tungsten ditelluride (WTe2), sheet, two layers, parallel, Te over Te | LDA | electron affinity: 3.87 eV
Al4 Cu2 Ni1 Rh1 (Pmm2, #25) | PET-OMat-S (machine-learned potential) | shear modulus (VRH average): 50.63 GPa | Young's modulus (Voigt–Reuss–Hill average): 135.7 GPa | highest Γ-point phonon frequency of the simulation cell: 340.7 cm⁻¹ | νH: 0.341 | longitudinal sound speed in the polycrystalline material: 5.760 km/s | S-wave velocity of the polycrystalline material: 2.832 km/s